{"formula": "hexagonal cadmium cyanamide (CdCN2)", "sg": "P63/mmc, hexagonal", "case": "wavelength: 589", "xc": "HSE06 with independent particles, at long wavelengths", "long-wavelength refractive index (HSE06-IPA)": 1.99, "zero-frequency IPA birefringence from the HSE06 band structure": 0.652}
{"formula": "monoclinic LiAgF4", "sg": "C2/c, monoclinic", "case": "wavelength: 193", "xc": "HSE06 with independent particles, at long wavelengths", "long-wavelength refractive index (HSE06-IPA)": 1.72, "zero-frequency IPA birefringence from the HSE06 band structure": 0.251}
{"formula": "wurtzite ZnS", "sg": "P63mc", "case": "wavelength: 193", "xc": "HSE06 with independent particles, at long wavelengths", "long-wavelength refractive index (HSE06-IPA)": 2.22, "zero-frequency IPA birefringence from the HSE06 band structure": 0.016, "measured": "ZnS (wurtzite, P63mc): size of the birefringence 0.02; ZnS (zincblende, F-43m): refractive index 2.26 (at 3000 nm)"}
{"formula": "monoclinic scandium vanadate (ScVO4)", "sg": "P2/c, monoclinic", "case": "wavelength: 193", "xc": "HSE06 with independent particles, at long wavelengths", "long-wavelength refractive index (HSE06-IPA)": 2.33, "zero-frequency IPA birefringence from the HSE06 band structure": 0.202}
{"formula": "monoclinic LaPdAuO4", "sg": "C2/c, monoclinic", "case": "wavelength: 193", "xc": "HSE06 with independent particles, at long wavelengths", "long-wavelength refractive index (HSE06-IPA)": 2.39, "zero-frequency IPA birefringence from the HSE06 band structure": 0.222}
{"formula": "ZnAlSbTe", "sg": "Pmn21", "case": "wavelength: 248", "xc": "HSE06 with independent particles, at long wavelengths", "long-wavelength refractive index (HSE06-IPA)": 2.86, "zero-frequency IPA birefringence from the HSE06 band structure": 0.022}
{"formula": "monoclinic Mg5CdS6", "sg": "C2/m, monoclinic", "case": "wavelength: 193", "xc": "HSE06 with independent particles, at long wavelengths", "long-wavelength refractive index (HSE06-IPA)": 2.28, "zero-frequency IPA birefringence from the HSE06 band structure": 0.003}
{"formula": "monoclinic Na3LuAt6", "sg": "C2/m, monoclinic", "case": "wavelength: 193", "xc": "HSE06 with independent particles, at long wavelengths", "long-wavelength refractive index (HSE06-IPA)": 2.02, "zero-frequency IPA birefringence from the HSE06 band structure": 0.020}
{"formula": "NaLa2BiTeSe", "sg": "P-3m1", "case": "wavelength: 248", "xc": "HSE06 with independent particles, at long wavelengths", "long-wavelength refractive index (HSE06-IPA)": 3.02, "zero-frequency IPA birefringence from the HSE06 band structure": 0.226}
{"formula": "trigonal LiSnMoF6", "sg": "P-31c, trigonal", "case": "wavelength: 193", "xc": "HSE06 with independent particles, at long wavelengths", "long-wavelength refractive index (HSE06-IPA)": 1.66, "zero-frequency IPA birefringence from the HSE06 band structure": 0.003}
{"formula": "BaNd2MnSeS4", "sg": "I4/mcm", "case": "wavelength: 193", "xc": "HSE06 with independent particles, at long wavelengths", "long-wavelength refractive index (HSE06-IPA)": 2.50, "zero-frequency IPA birefringence from the HSE06 band structure": 0.038}
{"formula": "FeCrWO6", "sg": "P312", "case": "wavelength: 193", "xc": "HSE06 with independent particles, at long wavelengths", "long-wavelength refractive index (HSE06-IPA)": 2.47, "zero-frequency IPA birefringence from the HSE06 band structure": 0.003}
{"formula": "MgPd3O6", "sg": "Cmmm", "case": "wavelength: 193", "xc": "HSE06 with independent particles, at long wavelengths", "long-wavelength refractive index (HSE06-IPA)": 2.85, "zero-frequency IPA birefringence from the HSE06 band structure": 0.206}
{"formula": "LaAgTi2O6", "sg": "R32", "case": "wavelength: 193", "xc": "HSE06 with independent particles, at long wavelengths", "long-wavelength refractive index (HSE06-IPA)": 2.30, "zero-frequency IPA birefringence from the HSE06 band structure": 0.022}
{"formula": "rhombohedral Pb3Lu2O6", "sg": "R-3c, rhombohedral", "case": "wavelength: 193", "xc": "HSE06 with independent particles, at long wavelengths", "long-wavelength refractive index (HSE06-IPA)": 2.22, "zero-frequency IPA birefringence from the HSE06 band structure": 0.029}
{"formula": "rhombohedral LuBi3O6", "sg": "R-3, rhombohedral", "case": "wavelength: 193", "xc": "HSE06 with independent particles, at long wavelengths", "long-wavelength refractive index (HSE06-IPA)": 2.20, "zero-frequency IPA birefringence from the HSE06 band structure": 0.065}
{"formula": "monoclinic NaCaTiTaO6", "sg": "P21, monoclinic", "case": "wavelength: 365", "xc": "HSE06 with independent particles, at long wavelengths", "long-wavelength refractive index (HSE06-IPA)": 2.07, "zero-frequency IPA birefringence from the HSE06 band structure": 0.023}
{"formula": "triclinic Fe2CoP6", "sg": "P-1, triclinic", "case": "wavelength: 248", "xc": "HSE06 with independent particles, at long wavelengths", "long-wavelength refractive index (HSE06-IPA)": 3.83, "zero-frequency IPA birefringence from the HSE06 band structure": 0.076}
{"formula": "rhombohedral BeZn3Al4Sb4Te4", "sg": "R3m, rhombohedral", "case": "wavelength: 248", "xc": "HSE06 with independent particles, at long wavelengths", "long-wavelength refractive index (HSE06-IPA)": 2.85, "zero-frequency IPA birefringence from the HSE06 band structure": 0.008}
{"formula": "monoclinic Zn4Al4Sb3AsTe4", "sg": "Pm, monoclinic", "case": "wavelength: 248", "xc": "HSE06 with independent particles, at long wavelengths", "long-wavelength refractive index (HSE06-IPA)": 2.84, "zero-frequency IPA birefringence from the HSE06 band structure": 0.017}
{"formula": "Li3SmI6", "sg": "C2/m", "case": "wavelength: 193", "xc": "HSE06 with independent particles, at long wavelengths", "long-wavelength refractive index (HSE06-IPA)": 2.04, "zero-frequency IPA birefringence from the HSE06 band structure": 0.019}
{"formula": "rhombohedral ordered Mg0.5Hg0.5S", "sg": "R-3m, rhombohedral", "case": "wavelength: 193", "xc": "HSE06 with independent particles, at long wavelengths", "long-wavelength refractive index (HSE06-IPA)": 2.26, "zero-frequency IPA birefringence from the HSE06 band structure": 0.657}
{"formula": "triclinic Bi2MnFeO6", "sg": "P1, triclinic", "case": "wavelength: 193", "xc": "HSE06 with independent particles, at long wavelengths", "long-wavelength refractive index (HSE06-IPA)": 2.35, "zero-frequency IPA birefringence from the HSE06 band structure": 0.111}
{"formula": "cubic BaTiO3", "sg": "Pm-3m", "case": "wavelength: 248", "xc": "HSE06 with independent particles, at long wavelengths", "long-wavelength refractive index (HSE06-IPA)": 2.23, "zero-frequency IPA birefringence from the HSE06 band structure": 0.000, "measured": "refractive index 2.43 (cubic perovskite, visible light, above 120 C); BaTiO3 (P4mm): size of the birefringence 0.064 (single crystal, at 600 nm)"}
{"formula": "2H-LiNbS2", "sg": "P63/mmc", "case": "wavelength: 248", "xc": "HSE06 with independent particles, at long wavelengths", "long-wavelength refractive index (HSE06-IPA)": 3.25, "zero-frequency IPA birefringence from the HSE06 band structure": 0.757}